Calculated properties

crystal, symmetry, method, result
rhombohedral ThFeH6, "R-3m, rhombohedral", r2SCAN meta-GGA, electron mass m* in the basal (ab) plane 1.1 m_e; electron m* (∥ c) 1.2 m_e
Sn3S4, C2/m, r²SCAN+rVV10, K/μ 1.87; longitudinal wave velocity 3.78 km/s; S-wave velocity VS 2.11 km/s; Debye velocity 2.35 km/s; θ_Debye 242 K; minimum phonon thermal conductivity 0.53 W m⁻¹ K⁻¹
tetragonal MgNi2RhC, "P4/mmm, tetragonal", r2SCAN meta-GGA, mean Bader basin volume V_Bader of Mg 5.4 Å^3; mean Bader basin volume V_Bader of Ni 13.1 Å^3; mean Bader basin volume V_Bader of Rh 18.6 Å^3; mean Bader basin volume V_Bader of C 8.0 Å^3
YAu2Sn, Fm-3m, r2SCAN meta-GGA, Sn 5p electron count per atom (filled states) 3.0; mean energy of the filled tin 5p states measured from the Fermi level -3.56 eV
triclinic C9H6N2OS2, "P-1, triclinic", r²SCAN+rVV10, electron effective mass m* 3.10 m_e
tetragonal Tl2CuPdCl6, "I4/mmm, tetragonal", r2SCAN meta-GGA, magnitude of the spin contribution to the palladium magnetic moment in the presence of SOC 0.40 μ_B; total ms (with SOC) 0.54 μB per formula unit
orthorhombic SrGeOS2, "P212121, orthorhombic", r2SCAN meta-GGA, zz component of the Sr electric-field-gradient tensor in its principal axis system -5.68 ×10²¹ V/m²; asymmetry parameter of the electric field gradient at Sr 0.83; absolute value of the nuclear quadrupole coupling constant of strontium 41.9 MHz; highest ν_NQR(Sr) 6.58 MHz; zz component of the Ge electric-field-gradient tensor in its principal axis system -7.03 ×10²¹ V/m²; asymmetry parameter of the electric field gradient at Ge 0.95
hexagonal ordered W0.5Mo0.5S2, "P-6m2, hexagonal", r²SCAN+rVV10, bulk modulus B 59 GPa
MgAg3Zn4, Immm, r2SCAN meta-GGA, "ħω_p 8.51 eV; vF,rms 13.3 ×10⁵ m/s; λ × ρ0 9.37 ×10⁻¹⁶ Ω m²; smallest intraband plasma frequency 8.31 eV; highest plasma frequency ωp in any direction 8.78 eV; best-axis ρλ 8.88 ×10⁻¹⁶ Ω m²"
orthorhombic Y2Zn5Ge, "Cmcm, orthorhombic", r2SCAN meta-GGA, mean Bader effective charge QB of Y 1.67 e; mean Bader effective charge QB of Zn -0.40 e; mean Bader effective charge QB of Ge -1.34 e
Ba7Ag(BO3)6, P-1, r2SCAN meta-GGA, formation enthalpy -2.72 eV per atom
triclinic CaSb2F12, "P-1, triclinic", r²SCAN+rVV10 shifted to the HSE06 gap, direct absorption onset at α = 1 μm⁻¹ 7.54 eV; calculated excess of the optical onset over the energy gap 0.07 eV; direct absorption onset at α = 10 μm⁻¹ 8.02 eV; direct contribution to the absorption coefficient at 589 nm 0.00 per μm; limiting efficiency of a 0.5-micrometre-thick solar cell based on the direct absorption spectrum 0.0 %
Ta2Ni2Rh, P4/mbm, r2SCAN meta-GGA, unscreened intraband plasma energy 3.43 eV; unscreened plasma energy (minimum over polarisation directions) 2.54 eV; ħω of the lowest plasmon 11.68 eV; αs (opaque sample) 45 %; daylight transmittance of a 10 nm film 22 %; hyperbolic window width 0.00 eV
V6O7F5, C2, r²SCAN+U, bulk resistivity times mean free path along the axis where the product is largest 467 ×10⁻¹⁶ Ω m²; degree of transport spin polarisation 100 %
cubic LaMgIn2, "Fm-3m, cubic", r2SCAN meta-GGA, "ħω_p 5.69 eV; vF,rms 8.39 ×10⁵ m/s; λ × ρ0 13.2 ×10⁻¹⁶ Ω m²"
monoclinic Tl3Er2TmTe6, "C2/m, monoclinic", r²SCAN+rVV10, volume 33.4 A^3/atom